{"compound": "HfZrO4", "space_group": "Pc", "system": "F on O's site next to Sc on Hf's site, polar orthorhombic phase, Hf and Zr in alternate (001) planes, charge -1, spin 1/2, on the O site with 2 Hf and 1 Zr at a mean 2.11 Å, about C1 symmetry, nucleus: Zr with 7 O at 2.06 to 2.26 Å, 3.52 Å from the atom with the most spin", "method": "r2SCAN on HSE06 geometries", "remark": "hardly checked against measurements for such a metal; much of the isotropic part may be the PAW potential's error; the isotropic part is numerically unsure by about 3 MHz; the orbital term is left out, and may be large; the isotropic part lacks core polarization; in a test radical the isotropic part was over 25% off the all-electron value", "isotropic ⁹¹Zr hyperfine coupling a [MHz]": -10.8}
{"compound": "baddeleyite (ZrO2)", "system": "substitutional Be impurity at the Zr site, charge -1, spin 1/2, about C1 symmetry, nucleus: Zr with 7 O at 2.03 to 2.38 Å, 2.12 Å from the atom with the most spin", "method": "HSE06 hybrid DFT", "remark": "this charge is never the stable one; the isotropic part is numerically unsure by about 3 MHz; the isotropic part lacks core polarization", "isotropic ⁹¹Zr hyperfine coupling a [MHz]": 21.0}